First-principles data

[r2SCAN+rVV10] Co4InAs3 (space group Imm2, no. 44): net magnetic moment = 0.04 μB/atom
[HSE06] NbTe4Br (space group P-1): net magnetic moment = 0.00 μB/atom
[r2SCAN] Ba3OsN3 (space group P63/m, no. 176): net magnetic moment = 0.00 μB/atom
[r2SCAN] W2AlSi3 (space group P4mm): net magnetic moment = 0.00 μB/atom
[r2SCAN] Sc8InS4 (space group I4/m): net magnetic moment = 0.00 μB/atom
[r2SCAN] TaBSe (space group R-3m, no. 166): net magnetic moment = 0.00 μB/atom
[r2SCAN+rVV10] ZnGa4Sb4Te (space group R3m, no. 160): net magnetic moment = 0.00 μB/atom
[r2SCAN] Sc2CuSe (space group Cmcm, no. 63): net magnetic moment = 0.00 μB/atom
[r2SCAN+rVV10] Ba2Sr2As2O (space group I4/mmm): net magnetic moment = 0.00 μB/atom
[r2SCAN] Li2Sn2S3 (space group C2/m): net magnetic moment = 0.00 μB/atom
[r2SCAN] CuInTeS (space group I212121, no. 24): net magnetic moment = 0.00 μB/atom
[r2SCAN] TiMoN2 (space group R-3m, no. 166): net magnetic moment = 0.00 μB/atom
[r2SCAN+rVV10] Ge2Sb2Se5 (space group P-3m1): net magnetic moment = 0.00 μB/atom
[r2SCAN] Ca5V3O13 (space group P63/m, no. 176): net magnetic moment = 0.00 μB/atom
[OFR2] Ni2Ru (space group Immm, no. 71) (remark: the magnetic order is undecided): net magnetic moment = 0.31 μB/atom
[r2SCAN] NbTcAl (space group P4/nmm): net magnetic moment = 0.00 μB/atom
[r2SCAN] natisite-type Li2TiGeO5: net magnetic moment = 0.00 μB/atom
[r2SCAN] Ba3TiO5 (space group I4/mcm, no. 140): net magnetic moment = 0.00 μB/atom
[r2SCAN+rVV10] CaCdSeS (space group P3m1, no. 156): net magnetic moment = 0.00 μB/atom
[r2SCAN+rVV10] Cs3Ag3P2 (space group R-3m): net magnetic moment = 0.00 μB/atom
[r2SCAN] Al6S7 (space group P21/m, no. 11): net magnetic moment = 0.00 μB/atom
[r2SCAN+rVV10] Y5Hg2Te2 (space group Cmce, no. 64): net magnetic moment = 0.11 μB/atom
[r2SCAN] Nd2Ta3Si4 (space group P21/c) (remark: 4f moments left out): net magnetic moment = 0.00 μB/atom
[r2SCAN] Zr4Co2In5 (space group P2/m, no. 10): net magnetic moment = 0.00 μB/atom